| compound | case | theory | remark | result |
|---|---|---|---|---|
| atomic F adsorbed on Si-terminated hexagonal MoSi2(10-11) | - | detailed balance with unit sticking on optB88-vdW//rev-vdW-DF2 | the same calculation in rev-vdW-DF2 missed its lab check on binding energies | log10 k_des (s⁻¹) at 200 °C -39.3; log10 k_des (s⁻¹) at 300 °C -29.9; log10 k_des (s⁻¹) at 400 °C -23.3 |
| InGaZnO4 in a low-density amorphous state at 5.24 g/cm³ | Zn atom (bonded to 4 O; 2.97 Å from the defect) at an O vacancy (charge +2; the missing O was bonded to 2 Ga and 1 Zn; nearest metals Ga at 1.8 Å, Ga at 2.0 Å, Zn at 2.3 Å, Zn at 3.0 Å and Zn at 3.7 Å) | HSE06 on r2SCAN geometries | such values missed their lab check; a learned potential made the glass; includes a lasting rearrangement of the glass | electric quadrupole interaction constant C_Q(⁶⁷Zn) 43.8 MHz |